{"formula": "PbSnO2", "sg": "R3m", "case": "(11-20) surface, 5.7 Å film", "xc": "LDA", "EA [eV]": 3.7}
{"formula": "TaNb2N3", "sg": "Pmn2_1, No. 31", "case": "sulfur replacing nitrogen (next to 5 Nb and 1 Ta), 8.33% S", "xc": "AM05", "DOS within ~0.4 eV of EF [states/eV per atom]": 0.122}
{"formula": "alpha-quartz silica", "sg": "P3_221, No. 154", "case": "neutral missing oxygen atom, 27-atom cell, O-rich", "xc": "revPBE", "remark": "doubtful: it includes the strain energy of another functional's geometry", "E_form [eV]": 4.9}
{"formula": "In2SeS", "sg": "R3m, No. 160", "case": "isolated sheet, 4 layers", "xc": "rev-vdW-DF2", "remark": "doubtful", "EA [eV]": 4.9}
{"formula": "MnZnTe2", "sg": "R3m", "case": "(11-20) surface, 6.5 Å film", "xc": "GGA-PBE", "remark": "not the ground state", "magnetic moment per atom [μ_B/atom]": 1.2}
{"formula": "PdAuAg6", "sg": "P4/mmm, No. 123", "case": "neutral silver-on-gold antisite defect, 32-atom cell", "xc": "GGA-PBEsol", "DOS within ~0.4 eV of EF [states/eV per atom]": 0.250}
{"formula": "cadmium sulphide (CdS)", "case": "(11-20)-oriented film, about 8 Å thick, with Se for the outermost S", "xc": "BLYP", "ionization energy [eV]": 5.7}
{"formula": "SnSi2", "sg": "I4/mmm", "case": "(110) surface, 4.7 Å film", "xc": "GGA-PBEsol", "remark": "doubtful: the k-mesh, or the interpolation on it, may be too coarse", "DOS within ~0.2 eV of EF [states/eV per atom]": 0.530}